Calculated properties

beryllium-doped germanium (Fd-3m) with a substitutional dopant concentration of 6.8×10²⁰ cm⁻³ (1.56 at.%) (periodic arrangement of neutral dopant atoms, undoped bulk r2SCAN cell dimensions, without spin-orbit coupling, E_CBM evaluated at L) was studied in TASK on r²SCAN geometries (remark: not checked against measurements), where its E_c(Γ) − E_CBM in the undoped host equals -0.077 eV, its doping-induced shift of the Γ valley relative to the conduction band edge equals 0.065 eV, its position of the conduction band's Δ minimum (k = 0.81 ΓX) with respect to E_c before doping equals 0.439 eV and its doped-minus-undoped energy of the conduction valley at fraction 0.81 along Γ–X, each referenced to its own band edge equals -0.025 eV.

the reaction MoCl4* → MoCl3* + Cl* on Si-terminated Mo3Si(110) precovered with 5.9 I per nm² (1.35 nm² cell) was studied in r²SCAN+rVV10//rev-vdW-DF2 (remark: the same calculation in rev-vdW-DF2 missed its lab check on clean surfaces' barriers), where its forward barrier E_a,fwd, referenced to the adsorbed reactant equals 0.93 eV and its apparent activation barrier, referenced to the gas-phase reactant equals 0.49 eV.